{"formula": "nitrided 4H-SiC/SiO2 stack with (0001) and (000-1) interfaces", "case": "C atom (bonded to 1 O at 1.43 Å and 3 Si at 1.91 to 1.95 Å; 3.1 Å from the defect's centre; 0.8 Å into the 4H-SiC from the interface at the C face (000-1) of 4H-SiC) at interstitial H (charge +1; 0.1 Å into the amorphous SiO2 from the interface at the C face (000-1) of 4H-SiC) in a stack", "xc": "PBEsol ΔSCF on HSE06 geometries", "remark": "atoms' shifts narrowly missed their lab check; one small model of the interface", "ΔEB(C 1s) relative to the mean EB inside the 4H-SiC without the defect [eV]": 2.74, "C 1s core-level shift in the initial-state approximation, relative to the average for atoms inside the 4H-SiC in the absence of the defect [eV]": 2.53, "C 1s CLS, final-state part (ref. mean line inside defect-free 4H-SiC) [eV]": 0.21}
{"formula": "hydroxylated (-111) surface of monoclinic HfO2 with 2.3 terminal and 2.3 bridging OH groups per nm²", "case": "C atom (in C8H21HfN2O; bonded to 2 H, N and C; one of 4 alike) of the adsorbed product of the step O-Hf(NEt2)3* + H2O → O-Hf(NEt2)2(OH)* + HNEt2 (earlier: Hf(NEt2)4 binds at O-H and loses NEt2 as HNEt2), 0.76 nm⁻² coverage", "xc": "HSE06 ΔSCF on r2SCAN+rVV10 geometries", "remark": "not checked against measurements; the product may have lower forms", "core-level C 1s binding-energy shift (relative to C bonded to 2 H, N and C in gaseous Hf(NEt2)4, a mean over 8 such atoms) [eV]": 0.05}
{"formula": "(101)-oriented α-cristobalite SiO2 with a single-silanol surface concentration of 4.9 × 10¹⁴ cm⁻²", "case": "C atom (in C8H21HfN2O2; bonded to 3 H and N; one of 2 alike) of the adsorbed product of the step O-Hf(NEtMe)3* + glycol → O-Hf(NEtMe)2(OCH2CH2OH)* + HNEtMe (earlier: Hf(NEtMe)4 binds at O-H and loses NEtMe as HNEtMe), 0.61 nm⁻² coverage", "xc": "r2SCAN ΔSCF on r2SCAN+rVV10 geometries", "remark": "not checked against measurements; the product may have lower forms", "C 1s core-level shift (CLS) vs. C bonded to 3 H and N in gas-phase TEMAH, averaged over 4 such atoms [eV]": 0.12, "initial-state term of the C 1s BE shift, ref. C bonded to 3 H and N in gaseous Hf(NEtMe)4 (average of 4 such atoms) [eV]": 0.47, "screening contribution to the C 1s CLS relative to gas-phase TEMAHf (C bonded to 3 H and N, averaged over 4 such atoms) [eV]": -0.35}
{"formula": "Ru(0001), with a full layer of H in fcc hollows", "case": "C atom (in a molecule with no bond to the surface; bonded to N and 2 C; C-N 1.36 Å, C-C 1.40 to 1.41 Å) of intact adsorbed benzotriazole, coverage 0.99 per nm²", "xc": "PBEsol ΔSCF on r2SCAN+rVV10 geometries", "remark": "not checked against measurements; a charge-transfer final state, so the main line may lie higher", "core-level C 1s binding-energy shift (relative to C bonded to N and 2 C in gaseous benzotriazole, 1.36, 1.39 and 1.41 Å from its heavy neighbours, after adding the adsorbate-free surface's work function) [eV]": -1.23}